- SiH3Cl on the (111) surface of iridium: optB88-vdW//rev-vdW-DF2 (remark: the same calculation in rev-vdW-DF2 missed its lab check; some starts fell apart, so it may be short-lived) adsorption energy (negative if bound) -0.47 eV, formation energy (against SiH4(g), HCl(g) and H2(g)) -1.26 eV
- Zr5Sn4 in P63/mcm, r2SCAN structure: r2SCAN+SOC + Boltzmann transport with a constant mean free path (remark: the same calculation in r2SCAN missed its lab check; so anisotropic that a polycrystal's value can lie far from the mean) ordinary weak-field Hall coefficient at 295 K (negative if electron-like) (field along a) 2.32 ×10⁻¹⁰ m³/C, ordinary weak-field Hall coefficient at 295 K (negative if electron-like) (field along c) 7.48 ×10⁻¹⁰ m³/C, ordinary weak-field Hall coefficient at 295 K (negative if electron-like) (averaged over directions) 4.04 ×10⁻¹⁰ m³/C
- [SnF3(H2O)3]+ + F- = [SnF4(H2O)2] + H2O (aqueous): ωB97M-V/SMD//B3LYP-D4 with 12 explicit outer waters (remark: this method missed its lab check; the method's mean absolute error on like measurements is 1.8 log units) log10 of the binding constant at 25 °C 5.1, standard Gibbs energy of reaction at 25 °C -29.0 kJ/mol
- sphalerite-structure AlN:(Ca,Zr) with 25 at.% Ca and 25 at.% Zr relative to all cations, zero pressure, one Al24Ca12Zr12N48 SQS: r2SCAN+rVV10 mean Bader charge of Al 2.47 e, mean Bader charge of Zr 2.23 e, mean Bader charge of Ca 1.43 e, mean Bader charge of N -2.15 e